Calculated properties

HSE06 predicts that Ra3In2O5F2 (I4/mmm) has a bulk modulus in HSE06 of 87 GPa, a shear modulus in HSE06 of 37 GPa and a Young's modulus in HSE06 of 97 GPa. HSE06 predicts that monoclinic CaGeHfO$_5$ (C2/c) has a calculated least direct gap of 5.62 eV and a calculated band gap with spin-orbit coupling of 5.61 eV. r2SCAN predicts that the (11-20) face of C14 Be$_2$W has a work function of 4.89 eV. r2SCAN gives Pb2ScSbO6 (Imm2) a net moment of 0.00 μB/atom. r²SCAN+U predicts that rhombohedral LiNiO$_9$P$_3$ (R3) has a volume of 14.2 Å³/atom. r2SCAN predicts that the (310) face of tetragonal Fe$_4$Pt (I4/m) has a work function of 4.80 eV. r2SCAN gives the (01-12) face of trigonal C$_3$Ta$_2$Zr (P-3m1) a work function of 3.36 eV. r2SCAN gives orthorhombic BaSn (Cmcm) a net moment of 0.00 μB/atom. r2SCAN gives orthorhombic PtSiTa (Pnma) a density of 14.83 g/cm³, an energy above competing phases of -34 meV/atom, a cohesive energy of 6.86 eV/atom and a states at Fermi level of 0.48 per eV per atom. r2SCAN gives orthorhombic BaF$_4$Mg (Cmc2$_1$) a shear modulus of 34 GPa and a Young's modulus of 86 GPa. In the lab, BaF4Mg (Cmc21) shows a shear modulus of 33.18 GPa (orthorhombic, 293 K, Hill average of measured single-crystal constants, ultrasonic pulse). the relaxation of a second structure type (r²SCAN) predicts that wurtzite GaP (P6$_3$mc) has a calculated change of the functional's gap to the rock-salt form of -1.73 eV and a change of volume to the rock-salt form of -17.3 %. r2SCAN gives cubic NSbTi$_3$ (Pm-3m) an energy of formation of -0.98 eV/atom. r2SCAN gives ScNbFe4 (F-43m) a volume of 14.1 Å³/atom. r2SCAN gives the (010) face of triclinic Ag$_2$O$_7$P$_2$Pb (P-1) (remark: perhaps lowered by a distortion) a surface energy of 0.38 J/m2. r2SCAN gives monoclinic SbSc$_5$Te$_5$ (C2/m) a volume of 27.4 Å³/atom. r2SCAN predicts that Ti4GeN2 (Cmcm) has a volume of 12.3 Å³/atom.